| crystal | space group | functional | result |
|---|---|---|---|
| NaCu4F8 | C2/m | r2SCAN+U | average net Bader charge per Na atom 0.92 e; average net Bader charge per Cu atom 1.26 e; average net Bader charge per F atom -0.75 e |
| K2Pt(SeO3)2 | C2/m | r2SCAN+rVV10 | 3p orbital population per K atom (occupied states) 6.0; centre of gravity of the occupied K 3p states with respect to the top of the valence band -13.14 eV; 5d orbital population per Pt atom (occupied states) 8.3; centre of gravity of the occupied Pt 5d states with respect to the top of the valence band -1.79 eV; 4p orbital population per Se atom (occupied states) 2.1; centre of gravity of the occupied Se 4p states with respect to the top of the valence band -5.78 eV |
| C13H9IN2O2 | P-1 | r2SCAN+rVV10 shifted to the HSE06 gap | static refractive index n(0) 1.93; high-frequency dielectric constant 3.71; n(589 nm) 2.03; Δn(λ → ∞) 0.457; birefringence at 589 nm 0.553; Abbe's number 9.7 |
| Ca2CrN2 | C2/m | DFT (r2SCAN) | ΔHf -0.90 eV per atom |